First-principles data

crystal; space group; method; result; measured
AlAuCa; P-62m, No. 189; LDA; mean density of states in a window of roughly ±0.2 eV centred on E_F 0.585 states/eV per atom; -
CuAgHf2; P4/mmm, No. 123; optB88-vdW; "mean density of states in a window of roughly ±0.2 eV centred on E_F 1.082 states/eV per atom; mean carrier speed at the Fermi energy 3.999 10⁵ m/s"; -
Ba2Bi3; Immm; WC; mean density of states in a window of roughly ±0.2 eV centred on E_F 0.449 states/eV per atom; -
FeSr2O3; Immm, No. 71; r2SCAN-L; "mean density of states in a window of roughly ±0.2 eV centred on E_F 0.194 states/eV per atom; spin polarization around the Fermi energy -43.31 %; highest spin magnetic moment among all atomic sites 2.758 μB"; FeSr2O3 (phase not stated): ordered moment 3.1 μB (for Fe)